First-principles data

| Compound | Symmetry | Case | Method | Remark | Interatomic distance for the most elongated Ru–Ru neighbor pair under 12.5% tensile strain [Å] | Interatomic distance for the most elongated Ru–Ru neighbor pair under 15% tensile strain [Å] |
|---|---|---|---|---|---|---|
| Ru | P63/mmc | ordered alloy with Hf on 1 of 16 Ru sites, neutral Ru15Hf cell of symmetry P-6m2, in tension along [0001], other stresses relaxed | r²SCAN | run without spin, though a magnetic state lies lower at the highest stress | 3.050 | 3.148 |